Computed values

At the vdW-DF-C09 level, Sn5HgSe6 (#12) shows an average DOS within approximately ±0.4 eV of the Fermi level of 0.238 states/eV per atom.
According to PET-OMAD-S (machine-learned potential), ScZr2Bi (#63) has a lowest zone-centre optic mode frequency (negative when imaginary) of 50.69 cm⁻¹.
According to HSE06, a (010)-oriented surface of SrO3 (#41) (12.9 Å film) has an EA of 0.98 eV.
According to HSE06, neutral Pd on the Ni site (Pd_Ni) (4-fold site) in La2PdNi3As4 (#115) (30-atom cell, from the pure elements) (remark: doubtful: it includes the strain energy of another functional's geometry) has an E_form of -0.79 eV.
According to r²SCAN, the (100) surface of BaSrRhO3 (C2/m) (19.6 Å film) has a vacuum work function of 2.19 eV.
At the EAM (force field) level, Ta5Co (#65) shows a lowest zone-centre optic mode frequency (negative when imaginary) of 36.57 cm⁻¹.
According to r²SCAN, Pt4ZnIn2Ga (Fmm2) (remark: doubtful: the cell and its end members may not have kept one structure) has a formation energy referenced to the I4/mmm phases of Pt4Zn3Ga and Pt4In3Ga of 34.6 meV atom⁻¹.
At the r²SCAN level, Ta4MnNb5Ni2 (#12) shows a mass density of 11.49 g cm⁻³, an average distance from each atom to its closest neighbor of 2.667 Å, an a-axis length of 8.812 Å, a b of 5.246 Å, a c-axis length of 8.921 Å and a lattice angle β of the conventional cell of 107.5 deg.
At the MS-PBEl level, a (001)-oriented surface of Zr2Nb2C3 (#12) (5.3 Å film) (remark: doubtful: it includes the strain energy of another functional's geometry) shows a specific surface energy of 2.28 J m-2.
According to PBEsol, a thin film exposing the (010) face of CaMgO2 (about 9 Å thick, with Zn for the outermost Mg) has an average distance from each atom to its closest neighbor of 2.185 Å, a thickness between the outermost atoms of 6.996 Å and a separation between a replacement atom and the closest atom in the rest of the thin film of 2.131 Å.
According to HSE03, N2S3Cl2 (#4) has an electron effective mass of 1.45 m0.
At the HSE06 level, a (110)-oriented surface of Ag9Cu (#47) (4.6 Å film) shows a calculated bandgap energy of 0.00 eV.